Calculated properties

TPSS gives Ca₂Al₄SeS₇ [Pm, No. 6] (remark: doubtful: it includes the strain energy of another functional's geometry) a formation energy referenced to the Cccm phases of CaAl₂Se₄ and CaAl₂S₄ of 4.645 meV/atom.